Calculated properties

Task: estimate the PBEsol result for PdSn5 [Fmmm].
Answer: lattice parameter a 9.358 angstrom, unit cell dimension b 9.401 angstrom and cell length c 13.47 angstrom

Q: What does r2SCAN give for Ru incorporated on the Cu sublattice in intermetallic Nb3Mo3CoCu [R3] (1 in 4)?
A: The lattice parameter a is 7.049 angstrom, the cell length c is 8.661 angstrom, the doped-site bond distance d_avg, averaged over the 12 nearest neighbours is 2.808 angstrom and the relative change in volume per atom is 0.538 %.

Task: estimate the r2SCAN result for In5AlAs2Sb4 [P1].
Answer: lattice parameter a 4.479 angstrom, unit cell dimension b 8.981 angstrom and cell length c 10.05 angstrom

Task: estimate the r2SCAN result for Sn substituting for Ti (3-fold site) in Ti3AlC2 [P63/mmc] (1 in 24).
Answer: lattice parameter a 3.075 angstrom, cell length c 18.70 angstrom, doped-site bond distance d_avg, averaged over the 3 nearest neighbours 2.310 angstrom and relative change in volume per atom 0.761 %

Q: What does HSE06 give for W incorporated on the Nb sublattice in zirconium niobium oxide ZrNb3O6 [R-3] (1 in 12)?
A: The lattice parameter a is 8.149 angstrom, the cell length c is 14.48 angstrom, the doped-site bond distance d_avg, averaged over the 5 nearest neighbours is 2.123 angstrom and the relative change in volume per atom is -0.356 %.

Q: What does r2SCAN give for Li substituting for Zr in ZrS [P4/nmm] (12.5% Li)?
A: The lattice parameter a is 3.630 angstrom, the cell length c is 5.428 angstrom, the doped-site bond distance d_avg, averaged over the 6 nearest neighbours is 2.587 angstrom and the relative change in volume per atom is -0.638 %.

Q: What does r2SCAN+D3(BJ) give for Sb incorporated on the Te sublattice (next to 2 Ti and 1 Zr) in ordered Zr0.5Ti0.5Se1.5Te0.5 [Pm] (1 in 4)?
A: The lattice parameter a is 6.397 angstrom, the unit cell dimension b is 3.695 angstrom, the cell length c is 12.59 angstrom, the doped-site bond distance d_avg, averaged over the 3 nearest neighbours is 2.900 angstrom and the relative change in volume per atom is -0.788 %.

Task: estimate the r2SCAN result for In incorporated on the Al sublattice in intermetallic ReAl12 [Im-3] (2.08% In).
Answer: lattice parameter a 7.507 angstrom, doped-site bond distance d_avg, averaged over the 11 nearest neighbours 2.875 angstrom and relative change in volume per atom 1.044 %

Q: What does r2SCAN give for the yttrium manganese gold carbide Y2MnAuC [P4/mmm]?
A: The lattice parameter a is 4.952 angstrom and the cell length c is 3.902 angstrom.

Q: What does PBEsol give for intermetallic TiMnRuSn [F-43m]?
A: The lattice parameter a is 6.146 angstrom, the volumetric mass density is 9.228 g/cm3, the mean nearest-neighbor separation is 2.661 angstrom and the min. internuclear distance is 2.661 angstrom.

Task: estimate the r2SCAN+D3(BJ) result for Cu2PtC6N8H6 [P-3m1].
Answer: lattice parameter a 7.718 angstrom and cell length c 5.751 angstrom

Q: What does r2SCAN give for Mg substituting for Fe (next to 8 Fe) in D03 Fe3Ga [Fm-3m] (1 in 24)?
A: The lattice parameter a is 5.825 angstrom, the doped-site bond distance d_avg, averaged over the 8 nearest neighbours is 2.555 angstrom and the relative change in volume per atom is 1.559 %.

Task: estimate the r2SCAN result for Zr incorporated on the Nb sublattice (site 2 of 2) in tantalum niobium titanium carbide Ta2Nb2TiC5 [R3m] (1 in 8).
Answer: lattice parameter a 3.154 angstrom, cell length c 38.54 angstrom, doped-site bond distance d_avg, averaged over the 6 nearest neighbours 2.276 angstrom and relative change in volume per atom 0.728 %

Q: What does r2SCAN give for Al incorporated on the Sn sublattice (site 2 of 3) in ordered Sn0.5Ge0.5 [P-1] (1 in 12)?
A: The lattice parameter a is 4.306 angstrom, the unit cell dimension b is 7.484 angstrom, the cell length c is 11.33 angstrom, the doped-site bond distance d_avg, averaged over the 4 nearest neighbours is 2.595 angstrom and the relative change in volume per atom is -1.592 %.

Q: What does r2SCAN give for intermetallic Sc5RhIn4 [P4/mmm]?
A: The lattice parameter a is 3.202 angstrom, the cell length c is 20.70 angstrom, the volumetric mass density is 6.157 g/cm3, the mean nearest-neighbor separation is 3.026 angstrom and the min. internuclear distance is 2.777 angstrom.

Task: estimate the HSE06 result for ordered InGaS0.5Te2.5 [Cm].
Answer: lattice parameter a 14.13 angstrom, unit cell dimension b 4.201 angstrom, cell length c 12.27 angstrom, volumetric mass density 5.209 g/cm3, mean nearest-neighbor separation 2.600 angstrom and lattice angle β of the conventional cell 114.6 degrees